orthorhombic Ba₃CdCo₂O₆ [Pnma] was studied in r2SCAN+U (remark: without scattering by spins), where its lattice thermal conductivity along a at 300 K by the Boltzmann equation in r2SCAN+U equals 1.86 W/(m K), its lattice thermal conductivity along b at 300 K by the Boltzmann equation in r2SCAN+U equals 1.90 W/(m K), its lattice thermal conductivity along c at 300 K by the Boltzmann equation in r2SCAN+U equals 1.30 W/(m K), its lattice thermal conductivity in its best direction at 300 K by the Boltzmann equation in r2SCAN+U equals 1.90 W/(m K) and its mean lattice thermal conductivity with one isotope of each element at 300 K by the Boltzmann equation in r2SCAN+U equals 1.70 W/(m K).
tetragonal MnAl₂O₄ [P4₁22] was studied in r2SCAN+U (remark: without scattering by spins), where its lattice thermal conductivity along a at 300 K by the Boltzmann equation in r2SCAN+U equals 16.76 W/(m K), its lattice thermal conductivity along b at 300 K by the Boltzmann equation in r2SCAN+U equals 16.76 W/(m K), its lattice thermal conductivity along c at 300 K by the Boltzmann equation in r2SCAN+U equals 18.36 W/(m K), its lattice thermal conductivity in its best direction at 300 K by the Boltzmann equation in r2SCAN+U equals 18.36 W/(m K) and its mean lattice thermal conductivity with one isotope of each element at 300 K by the Boltzmann equation in r2SCAN+U equals 17.30 W/(m K).